transition-state theory on r2SCAN+rVV10 gives the reaction [C4H6O2]H* + RuO4 → [C4H6O2]ORuO2(OH)* at a full inhibitor layer of butanoic acid (bound by nPrCOOH → C4H7O2* + ½ H2; 5.6 per nm²) on clean TiN (100) facet (1.78 nm² cell, gas at 10 Pa) (remark: not checked against measurements; an unconfirmed saddle; each molecule is taken to wait as the bound ion; the adsorbed precursor is ionized, so this holds only at about one per cell; with estimated vibrations) an Arrhenius activation energy Ea with the adsorbed state as initial state, T = 250 °C of 1.33 eV, a log₁₀ of the Arrhenius prefactor for the surface reaction starting from the adsorbed state, in s⁻¹, at 250 °C of 10.8, a base-10 logarithm of the unimolecular rate constant from the adsorbed state in s⁻¹ at 250 °C of -2.1 and a log10(r_fwd / s⁻¹) per site at 250 °C, reverse reaction neglected of -2.3.